Crystal  System  Functional  Result
As + Ru system (two neutral atoms in free space)  lowest electronic state found  scalar-relativistic r²SCAN  E_HOMO at R = 0.7 Å -3.57 eV; E_HOMO at R = 0.8 Å -4.30 eV; E_HOMO at R = 0.9 Å -4.56 eV; E_HOMO at R = 1 Å -4.44 eV; E_HOMO at R = 1.1 Å -3.57 eV; E_HOMO at R = 1.2 Å -3.74 eV
C + F system (two neutral atoms in free space)  lowest electronic state found  scalar-relativistic r²SCAN  E_HOMO at R = 0.05 Å -6.83 eV; E_HOMO at R = 0.07 Å -6.04 eV; E_HOMO at R = 0.1 Å -5.60 eV; E_HOMO at R = 0.125 Å -5.43 eV; E_HOMO at R = 0.15 Å -5.46 eV; E_HOMO at R = 0.2 Å -5.25 eV
He + Lu system (two neutral atoms in free space)  lowest electronic state found  scalar-relativistic r²SCAN  E_HOMO at R = 2.4 Å -2.70 eV; E_HOMO at R = 2.6 Å -2.66 eV; E_HOMO at R = 2.8 Å -2.63 eV; E_HOMO at R = 3 Å -2.61 eV; E_HOMO at R = 3.25 Å -2.61 eV
Br–Br pair (neutral atoms, isolated)  lowest electronic state found  scalar-relativistic r²SCAN  E_HOMO at R = 1.3 Å -4.62 eV; E_HOMO at R = 1.4 Å -4.89 eV; E_HOMO at R = 1.5 Å -5.17 eV; E_HOMO at R = 1.6 Å -5.47 eV; E_HOMO at R = 1.8 Å -6.05 eV; E_HOMO at R = 2 Å -6.55 eV
Cr + Co system (two neutral atoms in free space)  lowest electronic state found  scalar-relativistic r²SCAN  E_HOMO at R = 0.2 Å -5.07 eV; E_HOMO at R = 0.25 Å -4.54 eV; E_HOMO at R = 0.3 Å -3.94 eV; E_HOMO at R = 0.35 Å -4.48 eV; E_HOMO at R = 0.4 Å -5.05 eV; E_HOMO at R = 0.45 Å -4.82 eV
Mn + As system (two neutral atoms in free space)  lowest electronic state found  scalar-relativistic r²SCAN  E_HOMO at R = 0.6 Å -4.97 eV; E_HOMO at R = 0.7 Å -4.49 eV; E_HOMO at R = 0.8 Å -4.51 eV; E_HOMO at R = 0.9 Å -4.46 eV; E_HOMO at R = 1 Å -3.87 eV; E_HOMO at R = 1.1 Å -3.50 eV
Na + Fe system (two neutral atoms in free space)  lowest electronic state found  scalar-relativistic r²SCAN  E_HOMO at R = 1.6 Å -3.61 eV; E_HOMO at R = 1.8 Å -3.35 eV; E_HOMO at R = 2 Å -3.05 eV; E_HOMO at R = 2.2 Å -2.78 eV; E_HOMO at R = 2.4 Å -2.55 eV
Sn + Ir system (two neutral atoms in free space)  lowest electronic state found  scalar-relativistic r²SCAN  E_HOMO at R = 1.5 Å -4.82 eV; E_HOMO at R = 1.6 Å -5.08 eV; E_HOMO at R = 1.8 Å -5.07 eV; E_HOMO at R = 2 Å -5.15 eV; E_HOMO at R = 2.2 Å -4.98 eV
V + Cr system (two neutral atoms in free space)  lowest electronic state found  scalar-relativistic r²SCAN  E_HOMO at R = 0.5 Å -3.75 eV; E_HOMO at R = 0.6 Å -4.12 eV; E_HOMO at R = 0.7 Å -3.65 eV; E_HOMO at R = 0.8 Å -3.22 eV; E_HOMO at R = 0.9 Å -3.12 eV; E_HOMO at R = 1 Å -3.11 eV
Ga + Ir system (two neutral atoms in free space)  lowest electronic state found  scalar-relativistic r²SCAN  E_HOMO at R = 1.4 Å -4.56 eV; E_HOMO at R = 1.5 Å -4.33 eV; E_HOMO at R = 1.6 Å -4.98 eV; E_HOMO at R = 1.8 Å -5.19 eV; E_HOMO at R = 2 Å -4.96 eV; E_HOMO at R = 2.2 Å -4.94 eV
C + I system (two neutral atoms in free space)  lowest electronic state found  scalar-relativistic r²SCAN  E_HOMO at R = 1.8 Å -4.88 eV; E_HOMO at R = 2 Å -5.39 eV
Ag + Tl system (two neutral atoms in free space)  lowest electronic state found  scalar-relativistic r²SCAN  E_HOMO at R = 1.5 Å -4.03 eV; E_HOMO at R = 1.6 Å -3.82 eV; E_HOMO at R = 1.8 Å -4.14 eV; E_HOMO at R = 2 Å -4.27 eV; E_HOMO at R = 2.2 Å -4.32 eV; E_HOMO at R = 2.4 Å -4.32 eV